Calculated properties

Ag2ZnSiO4 (#7) (-0.5% uniaxial strain along [001]) was studied in PBEsol, where its theoretical minimum direct energy gap equals 0.643 eV.
Within SCAN, Ba4SeTe3 (Cmmm) (+0.8% biaxial strain in the (001) plane) is found to have a theoretical minimum direct energy gap of 1.930 eV.
InGaAl2N4 (#166) (+1% biaxial strain in the (0001) plane) was studied in WC, where its theoretical minimum direct energy gap equals 2.263 eV.
Within HSE12s, Cu2CdSnS2Te2 (#42) (at 0.5 GPa) is found to have a theoretical minimum direct energy gap of 0.642 eV.
Within DSH+SOC, ordered LiCl0.75Br0.25 (#221) (+1.2% biaxial strain in the (001) plane) is found to have a theoretical minimum direct energy gap of 8.835 eV.
CsRbHOCl (#1) was studied in HSE06, where its theoretical minimum direct energy gap equals 4.905 eV.
Within GFN1-xTB (tight binding), TiSi3C4 (P3m1) is found to have a theoretical minimum direct energy gap of 0.955 eV.
ZrO2 (P42/nmc) was studied in PBEsol0, where its theoretical minimum direct energy gap equals 6.489 eV. In experiments on ZrO2 (tetragonal, P42/nmc), the smallest direct gap is 5.87 eV (film, nanostructure, 5 nm layers in Al2O3 nanolaminate, Al2O3 absorption subtracted, optical transmission and reflection).